First-principles data

We ran transition-state theory on rev-vdW-DF2//r²SCAN+rVV10 on the reaction Ru(EtCp)2 → C14H17Ru* + H* (by C-H scission; Ru(EtCp)2 = bis(ethylcyclopentadienyl)ruthenium) at a full inhibitor layer of benzotriazole (bound by benzotriazole → C6H5N3*; 1.9 per nm²), less one molecule per cell, on clean Ru(0001) surface (1.57 nm² cell, gas at 10 Pa) (remark: not checked against measurements; with estimated vibrations) and found that its log10 of the net rate per site in s⁻¹ at 150 °C, ignoring competing reactions is 4.2, its log10 of the net rate per site in s⁻¹ at 250 °C, ignoring competing reactions is 4.1 and its log10 of the net rate per site in s⁻¹ at 350 °C, ignoring competing reactions is 4.1. When the reaction [C4H9O3P]H* + HfCl4 → [C4H9O3P]HfCl3* + HCl at a full inhibitor layer of butylphosphonic acid (bound by BuPO3H2 + OH* → PC4H10O3* + H2O; 3.4 per nm²) on amorphous SiO2 with 4.1 OH per nm² (1.45 nm² cell, gas at 10 Pa) is calculated with transition-state theory on r²SCAN+rVV10 (remark: not checked against measurements; a chelated product may be lower; an unconfirmed saddle; one patch of a glass that a learned potential made; the separated products may be too high; the slab has a lower form; with estimated vibrations), the log10 of the net rate per site in s⁻¹ at 150 °C, ignoring competing reactions is 1.4, the log10 of the net rate per site in s⁻¹ at 250 °C, ignoring competing reactions is 3.8 and the log10 of the net rate per site in s⁻¹ at 350 °C, ignoring competing reactions is 4.1. We ran transition-state theory on ωB97M-V//r²SCAN+rVV10 on the reaction O-H* + HfCp2Cl2 → O-Hf(C5H5)Cl2* + CpH (HfCp2Cl2 = dichlorobis(cyclopentadienyl)hafnium) on β-Si3N4(0001) with 6.0 OH and 6.0 NH per nm² (1.50 nm² cell, gas at 10 Pa) (remark: r2SCAN+rVV10 missed its lab check on sticking probabilities; the slab has a lower form; with estimated vibrations) and found that its log10 of the net rate per site in s⁻¹ at 150 °C, ignoring competing reactions is -12.7, its log10 of the net rate per site in s⁻¹ at 250 °C, ignoring competing reactions is -10.5, its log10 of the net rate per site in s⁻¹ at 350 °C, ignoring competing reactions is -8.9 and its log10 of the net rate per site in s⁻¹ at 450 °C, ignoring competing reactions is -7.8. We ran transition-state theory on ωB97M-V//r²SCAN+rVV10 on the reaction O-H* + Hf(NMe2)4 → O-Hf(NMe2)3* + HNMe2 (Hf(NMe2)4 = tetrakis(dimethylamido)hafnium) at a full inhibitor layer of acetylacetone (enol) (bound by Hacac + OH* → C5H7O2* + H2O; 3.6 per nm²) on a-Al2O3 with an OH site density of 7.2 sites/nm² (1.11 nm² cell, gas at 10 Pa) (remark: not checked against measurements; from a constrained structure, not a true saddle; one patch of a glass that a learned potential made; the slab has a lower form; with estimated vibrations) and found that its log10 of the net rate per site in s⁻¹ at 150 °C, ignoring competing reactions is -13.3, its log10 of the net rate per site in s⁻¹ at 250 °C, ignoring competing reactions is -11.8 and its log10 of the net rate per site in s⁻¹ at 350 °C, ignoring competing reactions is -10.7. We ran transition-state theory on optB88-vdW//r²SCAN+rVV10 on the reaction [CH3O3S]* + HfCl4 → Cl* + [CH3O3S]HfCl3* at a full inhibitor layer of methanesulfonic acid (bound by MeSO3H → CH3SO3* + ½ H2; 6.1 per nm²), less one molecule per cell, on clean W(110) surface (1.48 nm² cell, gas at 10 Pa) (remark: not checked against measurements; an unconfirmed saddle; the product can fall back, so it assumes a further step that takes 1 s; with estimated vibrations) and found that its log10 of the net rate per site in s⁻¹ at 150 °C, ignoring competing reactions is -7.2, its log10 of the net rate per site in s⁻¹ at 250 °C, ignoring competing reactions is -8.0 and its log10 of the net rate per site in s⁻¹ at 350 °C, ignoring competing reactions is -8.9.